Calculated properties

r²SCAN gives Al2O3 (space group R3m) (-0.75% biaxial strain in the (0001) plane) a min. optical phonon freq. at Γ (imag. as negative) of 234.0 cm^-1.